diffusion of the Si vacancy along the coincidence interface of tetragonal MoSi2(110) with N-terminated wurtzite AlN(000-1) (periodic interface cell with 4:9 surface cells, 0.1° between the lattices, AlN strain -2.8% × -3.1%) was studied in RPBE (remark: the same calculation in r2SCAN missed its lab check; an idealized interface), where its E_seg relative to the same defect in bulk MoSi2 (negative = bound) equals -1.29 eV. diffusion of the Si vacancy along the coincidence interface of tetragonal MoSi2(110) with N-terminated WC-type TaN(0001) (periodic interface cell with 4:9 surface cells, 0.1° between the lattices, TaN strain 2.8% × 2.5%) was studied in r2SCAN (remark: this method missed its lab check; an idealized interface), where its E_seg relative to the same defect in bulk MoSi2 (negative = bound) equals -1.64 eV. Within r2SCAN, diffusion of the Si self-interstitial along the (114)[1-10] symmetric tilt grain boundary in C11b MoSi2 (remark: not checked against measurements) is found to have an E_seg relative to the same defect in bulk MoSi2 (negative = bound) of -3.79 eV.